Calculated properties

crystal & case & functional & remark & result \\
\hline
tetragonal (P42/nmc) HfO2 with Ce on 6.25% of the cation sites, with the dopants filling adjacent cation planes in turn, normal to the polar phase's b axis & stress-free, Hf30Ce2O64 cell & HSE & not checked against measurements & calculated band gap (counting any defect levels) 4.37 eV \\
Be-doped anatase TiO$_2$ with 1 Be on the Ti sublattice and 2 H at interstitial sites per 8 f.u. & energetically preferred among sampled configurations, mechanically free, P1 structure & DD-PBE0 on r2SCAN+rVV10 geometries & not checked against measurements & calculated band gap 3.88 eV \\
yttrium-doped Hf$_{0.5}$Zr$_{0.5}$O$_2$ in the polar Pca2_1 phase, Y on 12.5% of cation sites with compensating V_O on 3.12% of O sites & (111) epitaxial film, -2% biaxial strain, alloy modeled by one Hf$_{14}$Zr$_{14}$Y$_4$O$_{62}$ SQS & HSE06 on r2SCAN+rVV10 geometries & not checked against measurements & calculated band gap (counting any defect levels) 5.37 eV \\
Y,Ce-codoped t-ZrO$_2$ (P42/nmc) with 6.25% Y and 3.12% Ce on the cation sublattice and 1.56% of O sites vacant for charge compensation & σ = 0, single SQS configuration, Zr$_{29}$Y$_2$CeO$_{63}$ & r²SCAN & not checked against measurements & calculated band gap (counting any defect levels) 2.52 eV \\
the 180° domain wall on (100) in polar orthorhombic (Pca21) ZrO2 & with the tetragonal pattern kept and the polar layers in register, strained across the polar axis by 0% along a and -3% along b & HSE06 on r2SCAN+rVV10 geometries & not checked against measurements & calculated band gap (of a single domain, on the supercell's k-mesh) 5.44 eV; calculated band gap (with the walls, on the supercell's k-mesh) 5.43 eV; valence band edge relative to a single domain's 0.05 eV; conduction band edge relative to a single domain's 0.04 eV \\
polar orthorhombic (Pca21) Hf0.5Zr0.5O2 with Gd on 3.12% of the cation sites, Ga on 3.12% of the cation sites and compensating vacancies on 1.56% of the O sites & stress-free, one quasi-random Hf15Zr15GdGaO63 cell, uniform polarization reversal through the tetragonal structure & HSE06 on r2SCAN+rVV10 geometries & 4f levels left out & calculated band gap (at the transition state) 5.34 eV \\
tetragonal HfO$_2$:Lu,Ta (P42/nmc, 6.25% Lu and 6.25% Ta relative to all cations) & σ = 0, single SQS configuration, Hf$_{28}$Lu$_2$Ta$_2$O$_{64}$ & HSE06 on r2SCAN+rVV10 geometries & not checked against measurements; the tetragonal cell is distorted, and is tetragonal only on average & calculated band gap (counting any defect levels) 5.54 eV \\
ytterbium-doped ZrO$_2$ in the polar Pca2_1 phase, Yb on 18.8% of cation sites with compensating V_O on 4.69% of O sites & σ = 0, single SQS configuration, Zr$_{26}$Yb$_6$O$_{61}$ & r²SCAN & not checked against measurements; the polar phase is strongly distorted; 4f levels left out & calculated band gap (counting any defect levels) 4.07 eV \\
tetragonal (P42/nmc) Hf0.5Zr0.5O2 with Sc on 6.25% of the cation sites and compensating vacancies on 1.56% of the O sites & clamped to the polar phase's (111) plane at +1% biaxial strain, in its own lowest orientation, one quasi-random Hf15Zr15Sc2O63 cell & r2SCAN+rVV10 & not checked against measurements & calculated band gap (counting any defect levels) 4.42 eV \\
monoclinic (P21/c) ZrO2 with Y on 6.25% of the cation sites and F on 3.12% of the anion sites & stress-free, one quasi-random Zr30Y2O62F2 cell & HSE06 on r2SCAN+rVV10 geometries & not checked against measurements & calculated band gap (counting any defect levels) 5.30 eV \\
tetragonal (P42/nmc) Hf0.5Zr0.5O2 with Er on 6.25% of the cation sites and compensating vacancies on 1.56% of the O sites & stress-free, one quasi-random Hf15Zr15Er2O63 cell & HSE06 on r2SCAN+rVV10 geometries & not checked against measurements; 4f levels left out & calculated band gap (counting any defect levels) 5.80 eV \\
polar Pca2₁ HfO$_2$ with cation-site Sc and anion-site F fractions of 3.12% and 1.56% respectively & σ = 0, single SQS configuration, Hf$_{31}$ScO$_{63}$F & HSE06 on r2SCAN+rVV10 geometries & not checked against measurements & calculated band gap (counting any defect levels) 6.11 eV \\